cubic NiAsSe (P2_13)
functional: Meep, on r²SCAN
ER of the wire-grid polarizer (WGP) at 248 nm: 27.1 dB
wire-grid polarizer transmittance at 248 nm: 46 %

Zr5Si2Sb2 (Cmce)
functional: r²SCAN
net spin moment: 0.00 μB/atom

orthorhombic BaAu2P4 (Fddd)
functional: r²SCAN
r2SCAN-BTE phonon thermal conductivity at 300 K, maximised over all directions: 4.35 W/(m·K)

tetragonal Ag2MnSnS4 (I-4)
functional: derived from Berry phases under strain for piezoelectricity (r²SCAN, with HSE06's ε∞)
clamped piezoelectric film sensing FoM: 5.1 GV/m